DFT results

YNiCuZn (space group No. 160) / SevenNet-l3i5 (machine-learned potential) / volume 17.2 Å3/atom
Li3YAs2 (space group No. 164) / PET-OMat-S (machine-learned potential) / elastic constant C44 45.62 GPa / Voigt-Reuss-Hill Poisson ratio ν_VRH 0.187 / isotropic aggregate V_P 5.323 km/s / transverse acoustic velocity v_T in polycrystalline form 3.304 km/s / Debye temperature (elastic) 417.0 K
Cd2SeTe (space group No. 122) / DD-RSH-CAM+SOC / calculated minimum direct band gap 1.486 eV
CsRbMg2Bi2 (space group No. 99) / r2SCAN meta-GGA / maximum zone-centre vibrational frequency of the computational cell 244.1 cm^-1 / E_mix (ref. CsMgBi and RbMgBi, both P4/nmm) 3.724 meV atom⁻¹